Computed values

At the r²SCAN+rVV10 level, a top Zr atom (originally bonded to 6 F) carrying 4 H (the surface has 4 F fewer) on (100) face of β-ZrF₄ (surface area of 1.54 nm² per cell) shows a Bader atomic charge of Zr of 2.44 e, a Σq_Bader over the ligands of -2.04 e, a Δz of the Zr atom (positive outward) of -0.43 Å, a length of the shortest bond between Zr and a surface atom of 2.07 Å and a number of bonds anchoring the zirconium atom to the surface that remain of 3. At the r²SCAN+rVV10 level, a top Zr atom (originally bonded to already come out onto the surface, 6.4 Å from its site, and has 6 F) carrying 4 C2H5 (the surface has 4 F fewer) on fluorinated monoclinic ZrO2(-111), with 18.0 F per nm² (in a rebuilt form of the surface, 1.33 nm² cell) (remark: includes a rearrangement of the surface; the surface has many rebuilt forms, and lower ones may exist; the surface is metastable, as it has a lower form) shows a Bader atomic charge of Zr of 2.21 e, a Σq_Bader over the ligands of -1.82 e, a Δz of the Zr atom (positive outward) of 0.19 Å, a length of the shortest bond between Zr and a surface atom of 2.14 Å and a number of bonds anchoring the zirconium atom to the surface that remain of 1. At the DFT-r2SCAN level, a Zr_Ti center in cubic perovskite TiSrO₃ shows a Bader charge on Zr for defect charge state q = 0 of 2.62 e. At the r²SCAN+rVV10 level, a top Zr atom (originally bonded to 6 F) carrying 1 THF on (100) face of β-ZrF₄ (surface area of 1.54 nm² per cell) shows a Bader atomic charge of Zr of 2.88 e, a Σq_Bader over the ligands of 0.14 e, a Δz of the Zr atom (positive outward) of 0.08 Å, a length of the shortest bond between Zr and a surface atom of 2.08 Å and a number of bonds anchoring the zirconium atom to the surface that remain of 5.